| compound | space group | system | functional | remark | result |
|---|---|---|---|---|---|
| Ru2LaP2 | I4/mmm | copper-on-ruthenium substitution, 1 of 10 replaced | DFT-PBE | - | DOS near E_F (about ±0.4 eV) 0.563 states/eV per atom |
| vanadium dioxide(R) | - | (001)-oriented surface, film thickness 5.6 Å | DFT-PBE | doubtful: it includes the strain energy of another functional's geometry | specific surface energy 0.93 J m⁻² |